Simulation summary

Within HSE06, tetragonal YbLu3Co8 (space group P-4m2) (remark: doubtful: it includes the strain energy of another functional's geometry) is found to have a mixing enthalpy with respect to Fd-3m YbCo2 and Fd-3m LuCo2 of -7.257 meV per atom.